Simulation summary

Compound & Symmetry & System & Theory & Work function [eV] \\
\hline
rhombohedral calcium iridium oxide (Ca₄IrO₆) & R3̄c, no. 167 & (011̄2) surface plane, terminated by half a layer of Ca, with O beneath & r2SCAN & 1.44 \\
tetragonal intermetallic Sr₂YRh₄Sn₃ & P4̄m2, no. 115 & (101) surface plane, Sr-terminated, with YRh beneath & r2SCAN & 2.61 \\
orthorhombic erbium rhodium silicide (ErRh₃Si₂) & Imma, no. 74 & (110) surface plane, Si-terminated, with Rh beneath & r2SCAN & 4.84 \\
tetragonal niobium chromium boride (Nb₂CrB₂) & P4/mbm, no. 127 & (110) surface plane, B-terminated, with Nb₂B₂ beneath & r2SCAN & 4.94 \\
LaIrSi-type BaPtAs & - & (210) surface plane, Pt-terminated, with Pt and BaAs beneath & r2SCAN+rVV10 & 3.05 \\
A-site-ordered perovskite CaPd₃V₄O₁₂ & - & (100) surface plane, CaPd₃O₄-terminated, with 2 O beneath & r2SCAN & 4.27 \\
monoclinic titanium carbide (Ti₆C₅) & C2/m, no. 12 & (131) surface plane, Ti₆C₅-terminated, with Ti₆C₅ beneath & r2SCAN & 3.95 \\
Ti2NbBi & P4/mmm & (001) surface, ending in Ti over Nb & r2SCAN & 3.50 \\
hexagonal scandium iridium gallium silicide (Sc₃IrGa₃Si₂) & P6̄2m, no. 189 & (101̄1) surface plane, terminated by half a layer of Ga, with Sc beneath & r2SCAN & 3.50 \\
MnIr2Te6 & C2/m & (001) surface, ending in half a plane of Mn over Te & r2SCAN & 5.00 \\
TaNbInC & P-6m2 & (10-11) surface, ending in In over Ta and C & r2SCAN & 4.02 \\
filled skutterudite PrRu₄Sb₁₂ & - & (211) surface plane, Sb-terminated, with PrRu₂ beneath & r2SCAN & 4.11 \\